Computed values

compound  symmetry  theory  remark  mixing energy relative to AlB3PAs3 and AlB3PSb3 in the Pm structure [meV/atom]
AlB3PSb2As  Pm, #6  PBEsol  doubtful: the cell and its end members may not have kept one structure  -41.40